Simulation summary

r2SCAN-D4/SMD//B3LYP-D4 with no outer waters run on aqueous conversion of [Ca(C2H4NO2)(H2O)5]⁺ (pentagonal bipyramidal, singlet, ligand bound by 2 carboxyl O) to [Ca(C2H4NO2)(H2O)5]⁺ (pentagonal bipyramidal, singlet, ligand bound by 1 amine N and 1 carboxyl O), ligand, in any protonation state: glycinate (remark: not checked against measurements) finished: ΔG°(25 °C) = -0.2 kJ/mol